{"compound": "Mo diffusion along the coincidence interface of Ru(0001) with O-terminated α-quartz SiO2(0001)", "system": "matched at 13:4 surface cells, rotated by 13.9°, SiO2 strained by -0.9% and -0.9%", "method": "DFT-PBEsol", "remark": "the same calculation in r2SCAN missed its lab check; an idealized interface; a lower path may exist", "Mo_Ru–V_Ru pair migration barrier along [2-1-10] [eV]": 2.96, "Mo_Ru–V_Ru pair migration barrier along [01-10] [eV]": 2.96}